DFT results

When As2GeTi4Zr2 (Amm2, orthorhombic) ((001) biaxial strain, ε = +2%) is calculated with PET-MAD-S 1.6 (machine-learned potential), the strain-induced change in total energy is 8.818 meV/atom and the ⟨σ∥⟩ (tension positive) is 3.955 GPa.
When Cd2S2TeZn (P3m1, trigonal) (-1.5% strain applied along the [1-100] axis) is calculated with PET-OMat-S (machine-learned potential), the strain-induced change in total energy is 0.833 meV/atom and the uniaxial normal stress (compression negative) is -0.642 GPa.
We ran EAM (force field) on Al5CoNi4 (P3m1, trigonal) ((0001) biaxial strain, ε = -1.2%) (remark: doubtful: it relaxed to a cell whose proportions differ from the given one's by over 8%) and found that its strain-induced change in total energy is 1.685 meV/atom and its ⟨σ∥⟩ (tension positive) is -1.664 GPa.
We ran PET-OMat-S (machine-learned potential) on PuRuB4 (Cmmm) (+2% uniaxial strain along [010]) (remark: not the ground state) and found that its strain-induced change in total energy is 5.019 meV/atom and its uniaxial normal stress (compression negative) is 7.830 GPa.
We ran MACE-MPA-0 (machine-learned potential) on delafossite PdCoO2 (R-3m) (+2% uniaxial strain along [0001], other dimensions held) and found that its strain-induced change in total energy is 4.315 meV/atom and its uniaxial normal stress (compression negative) is 6.069 GPa.
We ran PET-MAD-S 1.6 (machine-learned potential) on N2Pt (Pa-3, cubic) ((111) biaxial strain, ε = -1.5%) and found that its strain-induced change in total energy is 6.539 meV/atom and its ⟨σ∥⟩ (tension positive) is -7.624 GPa.
We ran PET-OMat-S (machine-learned potential) on AlGaIn2Ni12 (I4/mmm, tetragonal) ((001) biaxial strain, ε = -0.8%) and found that its strain-induced change in total energy is 0.840 meV/atom and its ⟨σ∥⟩ (tension positive) is -1.408 GPa.
When Bi2In5P2Sb (C2, monoclinic) (+1.5% biaxial strain in (001), no Poisson relaxation) is calculated with r2SCAN, the strain-induced change in total energy is 4.698 meV/atom and the ⟨σ∥⟩ (tension positive) is 1.506 GPa.
When Ir2O8TiW (Cmm2, orthorhombic) ((100) biaxial strain, ε = +1%) is calculated with r2SCAN (remark: doubtful), the strain-induced change in total energy is 3.518 meV/atom.
When Al3Pt2 (P-3m1, trigonal) (+2% strain applied along the [11-20] axis) is calculated with EAM (force field) (remark: doubtful: it relaxed to a cell whose proportions differ from the given one's by over 8%), the strain-induced change in total energy is -1.712 meV/atom and the uniaxial normal stress (compression negative) is -1.224 GPa.
When spinel Ga2O4Zn ((001) biaxial strain, ε = +0.5%) is calculated with GFN1-xTB (tight binding), the strain-induced change in total energy is 0.181 meV/atom and the ⟨σ∥⟩ (tension positive) is 0.492 GPa.
We ran MACE-MPA-0 (machine-learned potential) on NiPt7 (Fm-3m, cubic) (uniaxial [111] strain of -3%, laterally clamped) and found that its strain-induced change in total energy is 16.80 meV/atom and its uniaxial normal stress (compression negative) is -12.42 GPa.